First-principles data

1. InAl$_2$P$_2$As (space group I$\bar{4}$m2, #119): LDA bulk modulus 78 GPa
2. CaCuNiGa$_2$ (space group I$\bar{4}$m2, #119): HSE06 volume 17.7 Å³ per atom
3. Li$_3$Sb (space group Fm$\bar{3}$m, #225), applied [110]–[001] shear of +2.4%: AM05 (remark: without LO-TO splitting) highest zone-center phonon frequency 384 cm⁻¹
4. Li$_2$CuSbS$_4$ (space group I$\bar{4}$, #82): r2SCAN hole mass (harmonic mean over directions) 0.806 m_e, highest zone-centre vibration of the computed cell 379.1 cm⁻¹, energy of mixing from Cu3SbS4 and Li3SbS4 in the I-42m structure 1.612 meV/atom
5. BaSrBiTaO$_6$ (space group Cm, #8): SCAN+rVV10 formation energy -2.81 eV per atom
6. Yb$_3$LuCo$_8$ (space group P$\bar{4}$m2, #115): MACE-MPA-0 (machine-learned potential) transverse speed of sound in a polycrystal 1.607 km/s, elastic Debye temperature 219.1 K
7. ordered In$_{0.5}$Al$_{0.5}$P$_{0.5}$As$_{0.5}$ (space group Pmm2, #25): PET-MAD-S 1.6 (machine-learned potential) formation energy -0.51 eV per atom
8. Ge$_5$C (space group I$\bar{4}$m2, #119): PET-OMAD-S (machine-learned potential) volume 18.7 Å³ per atom